Calculated properties

Q: What does HSE06-D3(BJ)//r²SCAN+rVV10 give for the reaction In(CH3)2* → InCH3* + CH3* (decomposition of an adsorbed fragment; the group's CH3 moves to a surface Al atom that is three or more bonds from its site, and its In atom bonds to a surface As atom that is two bonds from its site) at two bonded surface atoms (Al-CH3 and As-In(CH3)2) on otherwise bare AlAs(110) (in-plane supercell area 1.36 nm²) (remark: r2SCAN+rVV10 missed its lab check on barriers)?
A: The activation barrier is 0.23 eV and the reverse barrier is 0.20 eV.

Task: estimate the r²SCAN-D4/SMD//B3LYP-D4 result for the Si-O bond-breaking step in wet etching of low-k SiCOH (modeled by the Si(CH3)(OH)2-OSiH3 cluster) by aqueous HF2⁻ (2 extra explicit H2O, [etchant] = 1 M, associative pathway) (remark: this method missed its lab check).
Answer: Gibbs energy of the reactant complex relative to the separated reactants (25 °C) 4.7 kJ/mol, Gibbs energy of the first transition state relative to the separated reactants (Si-F forms, 25 °C) 52.4 kJ/mol, Gibbs energy of the intermediate relative to the separated reactants (adduct, 25 °C) 41.2 kJ/mol, Gibbs energy of the second transition state relative to the separated reactants (Si-O breaks and H transfer, 25 °C) 48.0 kJ/mol and Gibbs energy of the product complex relative to the separated reactants (25 °C) -0.9 kJ/mol

Task: estimate the G0W0@ωB97X-D3(BJ)//ωB97X-D3(BJ) result for gaseous ZnEt2(AsH3) (name: (arsine)diethylzinc).
Answer: binding energy of occupied level 1 (counted from the highest, with levels of like energy grouped) 8.5 eV

Q: What does RPBE on rescaled r²SCAN geometries give for H trapped at a vacancy of Ta in TiTaN2 (I41/amd) (remark: not checked against measurements; the real crystal is probably full of vacancies, unlike this ideal one; the lone vacancy reconstructs, with one Ti atom moved from its own site to a site of Ta)?
A: The log10 of the vacancies per host atom needed to trap half of the H (100 °C) is -17.6, the log10 of the vacancies per host atom needed to trap half of the H (400 °C) is -10.0 and the log10 of the vacancies per host atom needed to trap half of the H (800 °C) is -6.5.

Task: estimate the r²SCAN+rVV10 result for the clean Rh(111) surface after uptake of 16.1 O atoms/nm² (0.75 nm² slab cell) (remark: r2SCAN+rVV10's magnetism here may be an artefact).
Answer: mean Bader charge before the modification (surface Rh bonded to 3 O of the added atoms) -0.05 e, mean Bader charge after the modification (surface Rh bonded to 3 O of the added atoms) 0.74 e, mean length of the intact back bonds to Rh before the modification (surface Rh bonded to 3 O of the added atoms) 2.668 Å and mean length of the intact back bonds to Rh after the modification (surface Rh bonded to 3 O of the added atoms) 2.709 Å

Task: estimate the RPBE on rescaled r²SCAN geometries result for sulfur trapped by the tantalum vacancy in Ta2N (ditantalum nitride) (P-31m) (S coordinated by 5 Ta and 1 N, host N displaced from the lattice sites) (remark: not checked against measurements; the lowest interstitial has a host atom off its site, which may take a high barrier to reach; in the undisturbed crystal it would dissolve less, bind to vacancies more strongly and perhaps move faster).
Answer: binding energy of interstitial S to the vacancy (positive if they attract, without zero-point energy) 2.80 eV and binding energy of interstitial S to the vacancy (positive if they attract, with zero-point energy from r2SCAN) 2.82 eV

Q: What does DFT-r2SCAN give for polar orthorhombic (Pca21) ZrO2 with Se on 3.12% of the anion sites (stress-free, Zr32O62Se2 cell, uniform polarization reversal with the polar and spacer layers swapping roles) (remark: the same calculation in r2SCAN+rVV10 missed its lab check; real films switch at far lower fields)?
A: The intrinsic coercive field from the path's steepest slope (forward) is 11.8 MV/cm and the intrinsic coercive field from the path's steepest slope (backward) is 7.9 MV/cm.

Task: estimate the DD-r²SCAN result for a hydrogen interstitial defect in fluorite calcium fluoride (N↑ − N↓ equivalent to 0 μB at q = +1 and 1 μB at q = 0) (remark: one charge is never the lowest (negative U); one vibration describes it poorly; from an extrapolated curve; such values missed their lab check).
Answer: Huang Rhys factor (charge 0, from the geometry of charge +1) 170

Task: estimate the rev-vdW-DF2 result for Cl_1 on clean TaC(100) (remark: the same calculation in r2SCAN+rVV10 missed its lab check on barriers).
Answer: hopping diffusion barrier in the easiest direction 0.468 eV

Q: What does DFT-HSE06 give for a near-interface N dangling bond back-bonded to three Ga atoms in HfO2/GaN(0001) (depth 1.3 Å in the GaN, N-polar (000-1) face against HfO2, interface 2) (remark: one site in one model; this method failed its lab check on Si and SiC)?
A: The transition level above valence band of GaN (0/-1) is 1.14 eV.

Task: estimate the r²SCAN+rVV10 result for a platinum interstitial defect in Ge4Se3S (P-1) (alloy with an ordered atomic arrangement).
Answer: distance from the Pt atom to its nearest neighbour, Ge (charge +2) 2.38 Å and distance from the Pt atom to its nearest neighbour, S (charge 0) 2.30 Å

Task: estimate the rev-vdW-DF2//r²SCAN+rVV10 result for the reaction O-H* + In(EtCp) → O-In* + EtCpH (first ligand exchange) on bixbyite-structure In2O3(111) surface hydroxylated with 3.4 bridge-bonded OH per nm² (in-plane supercell area 1.78 nm²) (remark: not checked against measurements).
Answer: reaction energy (from the separated reactants to the separated products) 0.18 eV, reaction energy (from the separated reactants to the separated products, at the best site found) -0.21 eV, reaction energy (from the separated reactants to the adsorbed products, before desorption) -0.37 eV and desorption energy of the gaseous product 0.54 eV